monoclinic Cs$_{2}$H$_{6}$TeO$_{6}$Cl$_{2}$ (space group P2$_{1}$/c)
functional: r²SCAN
specific heat at constant volume at 298 K: 0.471 J g⁻¹ K⁻¹

SrHg2Sn2 (space group C2/m)
functional: r2SCAN + SOC
remark: The undoped crystal's own electrons and holes change the coefficient by 10 μV/K or more up to 10²¹ per cm³ at 300 K, up to 10²¹ at 600 K and up to 10²¹ at 900 K, and the second set's often at heavier doping and lower temperature too. Those values, of which some even have their sign reversed, hang on the overlap, and on giving electrons and holes the same relaxation time. r2SCAN can close a real gap
undoped electrical conductivity normalised by relaxation time τ (third principal axis, 300 K): 100 ×10¹⁸ per Ω m s
undoped electrical conductivity normalised by relaxation time τ (third principal axis, 600 K): 100 ×10¹⁸ per Ω m s
undoped electrical conductivity normalised by relaxation time τ (third principal axis, 900 K): 100 ×10¹⁸ per Ω m s

scheelite-type strontium tungstate
functional: r²SCAN
average on-site force constant of Sr: 110 N/m
average on-site force constant of W: 1024 N/m
average on-site force constant of O: 268 N/m

Nb3ICl7 (space group P3m1)
functional: r2SCAN+rVV10
average on-site force constant of Nb: 291 N/m
average on-site force constant of I: 146 N/m
average on-site force constant of Cl: 104 N/m

tetragonal Ni$_{2}$LaSi$_{2}$ (space group I4/mmm)
functional: r²SCAN
a-axis resistivity at 300 K: 33 micro-ohm cm
ρ (I ∥ c) at 300 K: 19 micro-ohm cm

rhombohedral sodium niobate (space group R3c)
functional: r²SCAN
NLO coefficient d$_{powder}$: 15.0 pm/V
max. d$_{SHG}$ (all polarizations parallel): 19.9 pm/V
Miller coefficient: 0.280 pm/V

Sr4SeS3 (space group P4/mmm), holes
functional: HSE06 + SOC
S at carrier concentration 1e+18 cm⁻³ and T = 900 K: 645 uV/K
S at carrier concentration 1e+19 cm⁻³ and T = 900 K: 448 uV/K
S at carrier concentration 1e+20 cm⁻³ and T = 900 K: 258 uV/K
S at carrier concentration 1e+21 cm⁻³ and T = 900 K: 120 uV/K

Sr2BiGaO6 (space group I4/m), electrons
functional: HSE06 + SOC
highest power factor normalised by the relaxation time at 300 K: 2.3 ×10¹⁰ W/(m K² s)
highest power factor normalised by the relaxation time at 600 K: 6.3 ×10¹⁰ W/(m K² s)
highest power factor normalised by the relaxation time at 900 K: 11 ×10¹⁰ W/(m K² s)

monoclinic Cr$_{2}$In$_{2}$MnS$_{6}$ (space group C2/m)
functional: r²SCAN
average on-site force constant of Mn: 76 N/m
average on-site force constant of In: 82 N/m
average on-site force constant of Cr: 138 N/m
average on-site force constant of S: 95 N/m

trigonal PtCaTeO$_{6}$ (space group P312)
functional: r²SCAN
wavenumber of the highest-lying longitudinal polar phonon: 692 1/cm

A-phase vanadium dioxide (space group P4/ncc)
functional: r2SCAN+U and PBEsol+U
electronic contribution to the dielectric constant: 7.14
ionic dielectric constant ε$_{ion}$: 7.76
n: 2.67
birefringence δ: 0.293
reflectance R (hν < E$_{g}$): 0.207
electronic part of the polarisability (α$_{el}$): 5.48 Å³ per formula unit
measured: VO2 (P21/c): electronic permittivity = 9.7, refractive index = 2.51 (at 630 nm)

monoclinic rubidium neodymium tetraphosphate (space group C2/c), at 600 kelvin
functional: r²SCAN
frequency below which phonons contribute 50% of κ$_{L}$: 52 1/cm
frequency below which phonons contribute 90% of κ$_{L}$: 532 1/cm